Computed values

* amorphous phase of InGaZnO4 (3 K/ps quench), O atom (bonded to 2 In, 1 Ga and 1 Zn; 2.74 Å from the defect) at an O vacancy (charge 0; the missing O was bonded to 1 In, 1 Ga and 1 Zn; nearest metals Ga at 1.5 Å, Zn at 1.8 Å, In at 1.8 Å, In at 3.4 Å and Zn at 3.4 Å): LAK on r2SCAN geometries (remark: such values missed their lab check; a learned potential made the glass) ¹⁷O quadrupolar coupling constant C_Q 4.50 MHz